* In2PbF4 (space group I4/mmm): r2SCAN+rVV10 formation energy -2.18 eV per atom
* MnTa3B4 (space group Pmm2), lattice parameters set to TiTa3B4 values: GGA-PBEsol net magnetic moment 0.25 μB per atom
* V2InO6 (space group C2/m), (001) in-plane biaxial strain of +2.25%, no out-of-plane cell relaxation: PET-OMat-S (machine-learned potential) energy relative to the unstrained cell 12.78 meV/atom, mean in-plane stress, positive in tension 7.261 GPa
* C4H3Cl2NS (space group P2_1/c), under 3 GPa pressure: HSE06+D3(BJ) (remark: without LO-TO splitting) highest zone-center phonon frequency 3290 cm⁻¹
* Nb3C2 (space group P4/mbm): GGA-PBEsol formation energy -0.27 eV per atom
* VMo5 (space group Cmmm): GGA-PBEsol calculated band gap 0.00 eV
* Y2PdPb (space group P2_1/m): r²SCAN formation energy -0.85 eV per atom
* MoSn3S6Se2 (space group C2/m): GGA-PBEsol density of states within about 0.4 eV of the Fermi level 0.511 states/eV per atom